| Compound | Symmetry | System | Method | Remark | Result |
|---|---|---|---|---|---|
| TaRu5Si4 (tantalum ruthenium silicide) | P4/mmm | (101) surface plane, film thickness 11.4 Å | DFT (r2SCAN) | - | surface energy per unit area 2.83 J/m2 |
| Ta2VO6 | C2/m | (010) surface, 7.4 Å film | DFT-PBEsol | doubtful: two programs disagree under PBEsol | net spin moment 0.33 Bohr magnetons per atom |
| Pd5Ag2 intermetallic | C2/c | (110) surface plane, film thickness 9.0 Å | HISS | - | work function Φ 4.66 eV |
| NiIn3 intermetallic | P42/mnm | (100) surface plane, film thickness 10.1 Å | vdW-DF-cx | - | electronic density of states near the Fermi level (within about 0.2 eV) 0.553 states/eV per atom |
| CsCaBr3 (cesium calcium bromide) | Cmcm | (100) surface plane, film thickness 4.3 Å | DFT-PBEsol | - | ionisation energy 6.90 eV |
| Co3NiSi2 (cobalt nickel silicide) | Pmn21 | - | DFT-PBEsol | - | electronic density of states near the Fermi level (within about 0.4 eV) 0.815 states/eV per atom; spin polarisation near the Fermi level -17.11 %; max. atomic spin moment m_s 0.516 Bohr magnetons |
| Cu2InAlTe4 | I-42m | - | DFT-PBEsol | - | wavenumber of the lowest-lying optical phonon at the Brillouin zone centre (negative if imaginary) 48.38 cm-1 |
| Ag5In2Sn2 intermetallic | P-1 | (010) surface plane, film thickness 15.2 Å | DFT-PBEsol | - | avg. NN distance r_NN 2.852 Å; separation of the film's two opposite outermost atomic planes 13.14 Å; smallest interatomic separation 2.787 Å |
| L12 TiPt3 | Pm-3m | Mo substituting for Pt, 1 in 24 | AM05 | doubtful | electronic density of states near the Fermi level (within about 0.4 eV) 0.541 states/eV per atom |
| HfNbNiSi2 (hafnium niobium nickel silicide) | C2/m | (010) surface plane, film thickness 7.6 Å | N12 | doubtful: it includes the strain energy of another functional's geometry | surface energy per unit area 2.86 J/m2 |
| Co2NiPt7Pd2 intermetallic | I4mm | - | DFT-PBEsol | - | net spin moment 0.55 Bohr magnetons per atom |
| RbCuC2 | P42/mmc | neutral Cu vacancy, 32-atom cell | DFT (r2SCAN) | - | average outward breathing displacement of the defect's nearest neighbours -0.022 Å; maximum change in position of a host atom 0.164 Å |
| Co2B2O5 | P-1 | - | r2SCANh | - | theoretical widest gap in the density of states around E_F 3.323 eV; theoretical ε(lowest unoccupied) − ε(highest occupied) 3.323 eV; max. atomic spin moment m_s 2.694 Bohr magnetons |
| wurtzite-stannite MnCu2SiSe4 | - | palladium at the copper position, site fraction 1/8 | DFT-PBEsol | - | total magnetization of the cell 19 Bohr magnetons; max. atomic spin moment m_s 4.141 Bohr magnetons |
| Ba4CaTe5 (barium calcium telluride) | R-3m | - | DFT-PBEsol | - | average volume per atom 39.5 Å³/atom |
| Rh2La2MgLiSi4 | C222 | - | DFT (r2SCAN) | - | average volume per atom 18.4 Å³/atom |
| Hf6PdSb (hafnium palladium antimonide) | Pm-3 | - | DFT-PBEsol | - | bulk modulus B_0 128 GPa |
| PtSSe | P-3m1 | atomically thin sheet, 2 layers thick | r2SCAN+D3(BJ) | - | cleavage energy E_cl 0.48 J/m2 |
| (110)-oriented L21 InAu2Gd surface | - | film thickness 7.3 Å | DFT (r2SCAN) | - | net spin moment 1.84 Bohr magnetons per atom |
| La2Ir4CuP3 (lanthanum iridium copper phosphide) | P-4m2 | - | r2SCAN+D3(BJ)-ATM | - | electronic density of states near the Fermi level (within about 0.4 eV) 0.379 states/eV per atom |
| Mg5La2Y intermetallic | C2/m | hafnium at the yttrium position, site fraction 1/4 | DFT-PBEsol | - | substitution energy 1.07 eV |
| L12 Fe3Ge | - | rhenium at the iron position, 8.33% Re doping | DFT-PBEsol | - | electronic density of states near the Fermi level (within about 0.4 eV) 0.945 states/eV per atom; spin polarisation near the Fermi level -40.17 %; total magnetization of the cell 24.19 Bohr magnetons; max. atomic spin moment m_s 2.312 Bohr magnetons |
| RbKNaSb | P-3m1 | (10-10) surface, 4.9 Å film | DFT-PBEsol | - | conduction band minimum below the vacuum level 1.60 eV |
| SnSi3CGe3 | Amm2 | - | MS-PBEl | - | electronic density of states near the Fermi level (within about 0.4 eV) 0.247 states/eV per atom |
| SrLa2Cu6 | - | (10-10) film, about 13 Å thick ({11-20} on the underlying hexagonal axes) | hybrid DFT (HSE06) | - | electronic density of states near the Fermi level (within about 0.2 eV) 0.640 states/eV per atom |
| FePd3Cu intermetallic | Cmcm | (001) surface plane, film thickness 7.7 Å | DFT (r2SCAN) | - | work function Φ 4.70 eV |
| AgZn2Ga intermetallic | P4/mmm | aluminum at the zinc position, site fraction 1/16 | DFT (r2SCAN) | - | substitution energy 0.17 eV |
| MgScS2 (magnesium scandium sulfide) | R-3m | - | DFT-PBEsol | - | electronic density of states near the Fermi level (within about 0.4 eV) 0.419 states/eV per atom |
| Pd6AlSn2 intermetallic | P-62m | (10-10) surface plane, film thickness 12.1 Å | DFT (r2SCAN) | - | electronic density of states near the Fermi level (within about 0.2 eV) 0.335 states/eV per atom |
| Zr2PtNi intermetallic | Pmn21 | - | DFT (r2SCAN) | - | bulk modulus B_0 161 GPa |
| Fe2B (iron boride) | I4/mcm | nickel at the iron position, site fraction 1/16 | DFT-PBEsol | - | substitution energy 0.22 eV |
| K4HClBr2 | P2/m | sulfur at the chlorine position, site fraction 1/4 | r2SCAN+D4 | - | theoretical widest gap in the density of states around E_F 4.059 eV; theoretical ε(lowest unoccupied) − ε(highest occupied) 0.247 eV |